Simulation summary

## orthorhombic NSnY$_{3}$ [Cmcm]
r2SCAN meta-GGA results
n(N 2p) per atom summed over filled states: 4.1
occupied N 2p band center relative to the Fermi level: -3.73 eV

## Y5SiBi2 [Pnma]
r2SCAN+rVV10 results
n(Bi 6p) per atom summed over filled states: 3.8
occupied Bi 6p band center relative to the Fermi level: -2.99 eV

## orthorhombic BrCs$_{2}$I$_{5}$Pb$_{2}$ [Amm2]
r2SCAN+rVV10 results
n(Cs 5p) per atom summed over filled states: 6.0
Cs 5p-band center vs. VBM (occupied states): -8.00 eV
n(Pb 6s) per atom summed over filled states: 2.0
Pb 6s-band center vs. VBM (occupied states): -7.28 eV
n(Pb 6p) per atom summed over filled states: 1.6
n(I 5p) per atom summed over filled states: 5.4

## TiTaMoRu [F-43m]
r2SCAN meta-GGA results
n(Ru 4d) per atom summed over filled states: 7.3
occupied Ru 4d band center relative to the Fermi level: -2.74 eV

## monoclinic Cu$_{2}$GeNiSe$_{4}$ [C2]
r2SCAN meta-GGA results
n(Ge 4p) per atom summed over filled states: 2.2
n(Se 4p) per atom summed over filled states: 4.7
occupied Se 4p band center relative to the Fermi level: -3.94 eV

## monoclinic As$_{4}$Ba$_{3}$In$_{2}$ [C2/c]
r2SCAN+rVV10 results
n(Ba 5p) per atom summed over filled states: 6.0
Ba 5p-band center vs. VBM (occupied states): -13.41 eV
n(In 5s) per atom summed over filled states: 1.1
In 5s-band center vs. VBM (occupied states): -5.96 eV
n(In 5p) per atom summed over filled states: 1.9
n(As 4s) per atom summed over filled states: 1.7

## tetragonal InMgRhTi [P4mm]
r2SCAN meta-GGA results
n(Ti 3d) per atom summed over filled states: 2.8
occupied Ti 3d band center relative to the Fermi level: -2.18 eV
n(Rh 4d) per atom summed over filled states: 8.5
occupied Rh 4d band center relative to the Fermi level: -3.16 eV
n(In 5s) per atom summed over filled states: 1.2
occupied In 5s band center relative to the Fermi level: -6.14 eV

## NaLiNi2F6 [R3]
r2SCAN+U results
n(Ni 3d) per atom summed over filled states: 8.1
Ni 3d-band center vs. VBM (occupied states): -1.54 eV
n(F 2p) per atom summed over filled states: 5.8
F 2p-band center vs. VBM (occupied states): -2.85 eV

## orthorhombic Cu$_{4}$Hf$_{2}$ScSi$_{4}$ [Immm]
r2SCAN meta-GGA results
n(Si 3p) per atom summed over filled states: 3.3
occupied Si 3p band center relative to the Fermi level: -4.08 eV

## monoclinic Ni$_{2}$PtRh$_{3}$ [C2/m]
r2SCAN meta-GGA results
n(Ni 3d) per atom summed over filled states: 8.7
occupied Ni 3d band center relative to the Fermi level: -2.16 eV
n(Rh 4d) per atom summed over filled states: 8.2
occupied Rh 4d band center relative to the Fermi level: -2.99 eV
n(Pt 5d) per atom summed over filled states: 8.9
occupied Pt 5d band center relative to the Fermi level: -3.85 eV

## rhombohedral Au$_{7}$Bi$_{2}$ [R$\bar{3}$m]
r2SCAN meta-GGA results
n(Au 5d) per atom summed over filled states: 9.7
occupied Au 5d band center relative to the Fermi level: -4.16 eV
n(Bi 6s) per atom summed over filled states: 2.0
occupied Bi 6s band center relative to the Fermi level: -10.91 eV
n(Bi 6p) per atom summed over filled states: 3.1
occupied Bi 6p band center relative to the Fermi level: -3.17 eV

## orthorhombic Cu$_{5}$RhZn$_{2}$ [Pbam]
r2SCAN meta-GGA results
n(Rh 4d) per atom summed over filled states: 8.8
occupied Rh 4d band center relative to the Fermi level: -2.31 eV
n(Cu 3d) per atom summed over filled states: 9.8
occupied Cu 3d band center relative to the Fermi level: -3.11 eV
n(Zn 3d) per atom summed over filled states: 10
occupied Zn 3d band center relative to the Fermi level: -7.50 eV

## orthorhombic AuTa$_{2}$W [Cmmm]
r2SCAN meta-GGA results
n(Ta 5d) per atom summed over filled states: 4.1
occupied Ta 5d band center relative to the Fermi level: -2.32 eV
n(W 5d) per atom summed over filled states: 4.9
occupied W 5d band center relative to the Fermi level: -2.60 eV
n(Au 5d) per atom summed over filled states: 9.5
occupied Au 5d band center relative to the Fermi level: -5.43 eV

## triclinic C$_{5}$H$_{6}$Cl$_{2}$HgI$_{2}$N$_{2}$ [P$\bar{1}$]
r2SCAN+rVV10 results
n(Hg 5d) per atom summed over filled states: 9.9
Hg 5d-band center vs. VBM (occupied states): -6.01 eV
n(C 2p) per atom summed over filled states: 2.7
C 2p-band center vs. VBM (occupied states): -5.64 eV
n(N 2p) per atom summed over filled states: 2.9
N 2p-band center vs. VBM (occupied states): -6.30 eV

## Mg2Ag6Al [P42/mnm]
r2SCAN meta-GGA results
n(Ag 4d) per atom summed over filled states: 9.8
occupied Ag 4d band center relative to the Fermi level: -5.32 eV
n(Al 3p) per atom summed over filled states: 3.0
occupied Al 3p band center relative to the Fermi level: -3.34 eV

## NaLi3Mg4F12 [Im-3]
r2SCAN meta-GGA results
n(F 2p) per atom summed over filled states: 5.8
F 2p-band center vs. VBM (occupied states): -1.22 eV

## monoclinic Al$_{2}$GeO$_{6}$Sr [C2/c]
r2SCAN meta-GGA results
n(O 2p) per atom summed over filled states: 5.2
O 2p-band center vs. VBM (occupied states): -2.02 eV

## rhombohedral AgMg$_{16}$Sr$_{2}$ [R3m]
r2SCAN meta-GGA results
n(Ag 4d) per atom summed over filled states: 9.9
occupied Ag 4d band center relative to the Fermi level: -4.82 eV

## triclinic Ag$_{7}$AlF$_{12}$ [P$\bar{1}$]
r2SCAN meta-GGA results
n(Ag 4d) per atom summed over filled states: 9.7
Ag 4d-band center vs. VBM (occupied states): -1.56 eV
n(Al 3p) per atom summed over filled states: 0.5
Al 3p-band center vs. VBM (occupied states): -5.33 eV
n(F 2p) per atom summed over filled states: 5.7
F 2p-band center vs. VBM (occupied states): -4.05 eV

## orthorhombic RuV$_{3}$ [Cmcm]
r2SCAN meta-GGA results
n(V 3d) per atom summed over filled states: 3.9
occupied V 3d band center relative to the Fermi level: -1.81 eV
n(Ru 4d) per atom summed over filled states: 7.3
occupied Ru 4d band center relative to the Fermi level: -3.32 eV

## La3Ru2Al3 [C2/m]
r2SCAN meta-GGA results
n(La 5d) per atom summed over filled states: 2.2
occupied La 5d band center relative to the Fermi level: -2.10 eV
n(La 4f) per atom summed over filled states: 0.2
occupied La 4f band center relative to the Fermi level: -1.38 eV
n(Ru 4d) per atom summed over filled states: 7.4
occupied Ru 4d band center relative to the Fermi level: -2.15 eV

## monoclinic F$_{8}$In$_{2}$SrTi [P2/m]
r2SCAN+U+rVV10 results
n(In 5s) per atom summed over filled states: 1.8
In 5s-band center vs. VBM (occupied states): -2.04 eV
n(In 5p) per atom summed over filled states: 0.5
In 5p-band center vs. VBM (occupied states): -4.50 eV
n(Ti 3d) per atom summed over filled states: 1.7
Ti 3d-band center vs. VBM (occupied states): -6.48 eV

## tetragonal Co$_{2}$Ga$_{5}$Hf [I4/mmm]
r2SCAN meta-GGA results
n(Ga 4p) per atom summed over filled states: 2.2
occupied Ga 4p band center relative to the Fermi level: -4.25 eV

## rhombohedral BaO$_{8}$P$_{2}$Pd [R$\bar{3}$]
r2SCAN meta-GGA results
n(Ba 5p) per atom summed over filled states: 6.0
Ba 5p-band center vs. VBM (occupied states): -10.23 eV
n(Pd 4d) per atom summed over filled states: 7.8
Pd 4d-band center vs. VBM (occupied states): -3.54 eV
n(P 3p) per atom summed over filled states: 1.1
P 3p-band center vs. VBM (occupied states): -4.98 eV

## triclinic C$_{24}$H$_{46}$Cl$_{2}$P$_{2}$Pd [P$\bar{1}$]
r2SCAN+rVV10 results
n(Cl 3p) per atom summed over filled states: 5.5
Cl 3p-band center vs. VBM (occupied states): -1.75 eV

## HgCd7Te8 [F-43m]
r2SCAN+rVV10 results
n(Hg 5d) per atom summed over filled states: 10
Hg 5d-band center vs. VBM (occupied states): -6.63 eV
n(Cd 4d) per atom summed over filled states: 10
Cd 4d-band center vs. VBM (occupied states): -8.37 eV
n(Te 5s) per atom summed over filled states: 1.9
Te 5s-band center vs. VBM (occupied states): -10.86 eV

## Sc2AuSi [Amm2]
r2SCAN meta-GGA results
n(Sc 3d) per atom summed over filled states: 1.8
occupied Sc 3d band center relative to the Fermi level: -2.13 eV
n(Au 5d) per atom summed over filled states: 9.5
occupied Au 5d band center relative to the Fermi level: -5.59 eV
n(Si 3p) per atom summed over filled states: 3.5
occupied Si 3p band center relative to the Fermi level: -2.61 eV

## tetragonal SiTi$_{3}$ [I4/mmm]
r2SCAN meta-GGA results
n(Ti 3d) per atom summed over filled states: 3.0
occupied Ti 3d band center relative to the Fermi level: -1.56 eV
n(Si 3p) per atom summed over filled states: 3.3
occupied Si 3p band center relative to the Fermi level: -3.43 eV

## cubic InPtRuSc [F$\bar{4}$3m]
r2SCAN meta-GGA results
n(Sc 3d) per atom summed over filled states: 1.8
occupied Sc 3d band center relative to the Fermi level: -2.84 eV
n(Ru 4d) per atom summed over filled states: 7.6
occupied Ru 4d band center relative to the Fermi level: -2.06 eV
n(Pt 5d) per atom summed over filled states: 8.9
occupied Pt 5d band center relative to the Fermi level: -4.10 eV

## BiSe2 [C2/m]
r2SCAN+rVV10 results
n(Bi 6s) per atom summed over filled states: 1.9
Bi 6s-band center vs. VBM (occupied states): -10.23 eV
n(Bi 6p) per atom summed over filled states: 2.3
n(Se 4p) per atom summed over filled states: 4.4
Se 4p-band center vs. VBM (occupied states): -2.27 eV

## monoclinic GeHfO$_{5}$Pb [C2/c]
r2SCAN meta-GGA results
n(Ge 4s) per atom summed over filled states: 0.5
Ge 4s-band center vs. VBM (occupied states): -7.49 eV
n(Ge 4p) per atom summed over filled states: 1.0
Ge 4p-band center vs. VBM (occupied states): -4.56 eV
n(O 2p) per atom summed over filled states: 5.0
O 2p-band center vs. VBM (occupied states): -2.73 eV

## orthorhombic Ge$_{3}$Li$_{2}$Nd$_{2}$ [Cmcm]
r2SCAN meta-GGA results
n(Nd 5d) per atom summed over filled states: 2.2
occupied Nd 5d band center relative to the Fermi level: -2.24 eV
n(Ge 4s) per atom summed over filled states: 1.4
occupied Ge 4s band center relative to the Fermi level: -8.49 eV
n(Ge 4p) per atom summed over filled states: 3.1
occupied Ge 4p band center relative to the Fermi level: -2.37 eV